Formula & Space group & Functional & Result \\
\hline
Sr2SI2 & R-3m & r2SCAN+rVV10 & first-neighbor distance r(Sr–S) 3.07 Å; first-neighbor distance r(Sr–I) 3.23 Å \\
Na3Sc2NpSe6 & C2/m & r²SCAN & first-neighbor distance r(Sc–Se) 2.74 Å; first-neighbor distance r(Na–Se) 2.91 Å; first-neighbor distance r(Np–Se) 2.91 Å \\
C32H40N2O4 & P1 & r2SCAN+rVV10 & first-neighbor distance r(H–O) 0.97 Å; first-neighbor distance r(H–N) 1.02 Å; first-neighbor distance r(C–H) 1.08 Å; first-neighbor distance r(C–O) 1.23 Å; first-neighbor distance r(C–N) 1.34 Å; shortest C–C distance 1.37 Å \\
GaRu5Zr4 & P4/mmm & r²SCAN & first-neighbor distance r(Ru–Ga) 2.69 Å; first-neighbor distance r(Zr–Ru) 2.76 Å \\
RbFeCl3·2H2O & Pcca & r2SCAN+U & first-neighbor distance r(O–H) 0.98 Å; first-neighbor distance r(Fe–O) 2.11 Å; first-neighbor distance r(H–Cl) 2.17 Å; first-neighbor distance r(Fe–Cl) 2.50 Å; first-neighbor distance r(Rb–Cl) 3.38 Å \\
LiGaP2Se6 & P-31c & r2SCAN+rVV10 & first-neighbor distance r(P–Se) 2.20 Å; first-neighbor distance r(Ga–Se) 2.62 Å; first-neighbor distance r(Li–Se) 2.76 Å \\
V2NpTl3S6 & C2/m & r²SCAN & first-neighbor distance r(V–S) 2.50 Å; first-neighbor distance r(Np–S) 2.69 Å; first-neighbor distance r(Tl–S) 3.12 Å \\
Ba2Al7Sn & P-4m2 & r²SCAN & shortest Al–Al distance 2.68 Å; first-neighbor distance r(Al–Sn) 2.78 Å; first-neighbor distance r(Ba–Al) 3.57 Å \\
Zr3Hf2ScN6 & C2/m & r²SCAN & first-neighbor distance r(Hf–N) 2.24 Å; first-neighbor distance r(Sc–N) 2.24 Å; first-neighbor distance r(Zr–N) 2.29 Å \\
Tl2Ge3Br8 & C2/m & r2SCAN+rVV10 & first-neighbor distance r(Ge–Br) 2.68 Å; first-neighbor distance r(Tl–Br) 3.26 Å \\
RhAu2Bi8 & C2/m & r2SCAN+rVV10 & first-neighbor distance r(Rh–Bi) 2.76 Å; first-neighbor distance r(Au–Bi) 2.79 Å \\
Pt5As & C2/m & r²SCAN & first-neighbor distance r(Pt–As) 2.47 Å \\
HoP3O9 & Cc & r²SCAN & first-neighbor distance r(P–O) 1.48 Å; first-neighbor distance r(Ho–O) 2.21 Å \\
BiIn2 & Fmmm & r2SCAN+rVV10 & shortest In–In distance 3.24 Å; first-neighbor distance r(In–Bi) 3.36 Å \\
Pt3BiO6 & Cmmm & r²SCAN & first-neighbor distance r(Pt–O) 2.00 Å; first-neighbor distance r(Bi–O) 2.39 Å \\
Al2HgGeI8 & C2/m & r2SCAN+rVV10 & first-neighbor distance r(Al–I) 2.50 Å; first-neighbor distance r(Ge–I) 3.01 Å; first-neighbor distance r(Hg–I) 3.75 Å \\
Na2CrSiO7C & P21/m & r2SCAN+U & first-neighbor distance r(C–O) 1.24 Å; first-neighbor distance r(Si–O) 1.63 Å; first-neighbor distance r(Cr–O) 1.84 Å; first-neighbor distance r(Na–O) 2.23 Å \\
POF3 & P-3m1 & r2SCAN+rVV10 & first-neighbor distance r(P–O) 1.45 Å; first-neighbor distance r(P–F) 1.52 Å \\
C15H17ClO & P21 & r2SCAN+rVV10 & first-neighbor distance r(C–H) 1.08 Å; first-neighbor distance r(C–O) 1.23 Å; shortest C–C distance 1.35 Å; first-neighbor distance r(C–Cl) 1.74 Å \\
CuBa2 & C2/m & r2SCAN+rVV10 & shortest Cu–Cu distance 2.49 Å; first-neighbor distance r(Ba–Cu) 3.20 Å \\
C10H15Cl2N3Zn & P-1 & r2SCAN+rVV10 & first-neighbor distance r(N–H) 1.02 Å; first-neighbor distance r(H–C) 1.08 Å; first-neighbor distance r(N–C) 1.27 Å; first-neighbor distance r(N–Zn) 2.09 Å; first-neighbor distance r(Zn–Cl) 2.27 Å \\
C5H9LuN2O8 & C2221 & r2SCAN+rVV10 & first-neighbor distance r(N–H) 1.02 Å; first-neighbor distance r(H–C) 1.09 Å; first-neighbor distance r(C–O) 1.25 Å; first-neighbor distance r(Lu–O) 2.24 Å \\
PbNaCl3 & Cmcm & r2SCAN+rVV10 & first-neighbor distance r(Na–Cl) 2.80 Å; first-neighbor distance r(Pb–Cl) 2.88 Å \\
Rb3HoB2O6 & P-3m1 & r²SCAN & first-neighbor distance r(B–O) 1.39 Å; first-neighbor distance r(Ho–O) 2.27 Å; first-neighbor distance r(Rb–O) 2.85 Å \\